| crystal | case | method | remark | result |
|---|---|---|---|---|
| clean NiSi(010) (Pnma setting, b the shortest axis) | surface Ni atom (bonded to 4 Si, and to N of the adsorbate; level with the adsorbate-free surface's top heavy atom) beside adsorbed atomic N, adsorbed at an areal density of 0.89/nm² | PBEsol ΔSCF on r2SCAN+rVV10 geometries | its lab check passed, but had no case like this; the thin slab distorts; the surface is metastable, as it has a lower form; its calibration, in a metal, may not carry over | Ni 2p3/2 binding energy (referenced to the Fermi level, calibrated to one measured line) 852.71 eV |
| pristine NiAl(110) | surface Ni atom (bonded to 6 Al and 4 Ni, and to Mo of the adsorbate; 0.2 Å below the adsorbate-free surface's top heavy atom) beside reacted MoOCl4 (split into Cl3MoO (on Al and Ni) and Cl (on Al and Ni)), adsorbed at an areal density of 1.08/nm² | PBEsol ΔSCF on r2SCAN+rVV10 geometries | its lab check passed, but had no case like this; other products may be lower | Ni 2p3/2 binding energy (referenced to the Fermi level, calibrated to one measured line) 853.30 eV; ΔBE(Ni 2p3/2) vs. the substrate peak 0.43 eV |